First-principles data

At the rVV10 level, C4H5N3O2 (space group #1) shows a directionally averaged hole effective mass (harmonic mean) of 1.477 mₑ. At the GGA-PBEsol level, Al2InAg3Se6 (space group #122) shows a directionally averaged hole effective mass (harmonic mean) of 0.237 mₑ and an energy difference ΔE with respect to the I-4 ordered configuration of 0.896 meV atom⁻¹. According to r²SCAN, Zn4Na2KCsP4 (space group #107) (remark: doubtful) has a directionally averaged hole effective mass (harmonic mean) of 0.506 mₑ. According to LAK, chalcopyrite MgSiP2 (space group #122) (-4.5% uniaxial strain along [110], other dimensions held) has a directionally averaged hole effective mass (harmonic mean) of 0.436 mₑ.